the Si(111) surface with 2/3 ML of H and 1/3 ML of I at a strain of +0.5% was studied in DFT-PBEsol, where its reaction energy for surface grafting equals -0.267 eV per site.
Within r2SCAN+rVV10, MgHgO2 in R-3m is found to have a crystal density of 8.12 g/cm^3, a formation energy ΔE_cp relative to the most competing phases of 1 meV per atom and a cohesive energy of 3.80 eV/atom.
Cd₄CaCl₁₀ in R3̄m, rhombohedral was studied in G₀W₀@r2SCAN (with r2SCAN's spin-orbit coupling added), where its calculated smallest direct gap from G0W0 with spin-orbit coupling equals 6.03 eV and its calculated difference between the direct and fundamental band gaps (G0W0+SOC) equals 0.09 eV.
K2PdCl4 in P4/mmm was studied in r2SCAN+rVV10, where its net magnetic moment μ equals 0.00 μB per atom.
Within DFT-r2SCAN, ZnIrB in P4/nmm, tetragonal is found to have a formation energy from the elements of -0.29 eV/atom.
Within r2SCAN+rVV10, Th₇Se₈ in Fm3̄m, cubic is found to have a crystal density of 9.21 g/cm^3, a formation energy ΔE_cp relative to the most competing phases of 21 meV per atom, a cohesive energy of 6.24 eV/atom and a DOS(E_F) of 0.70 per eV per atom.
Within DFT-HSE06, ⅓ CN + ⅓ H + ⅓ SiH3 on the C face of 3C-SiC(111) at +0.8% strain is found to have an electron affinity of 5.68 eV.
Within DFT-PBE, Pa₂La₂CsAs₅ in R3̄m, rhombohedral is found to have a formation energy from the elements of -1.14 eV/atom.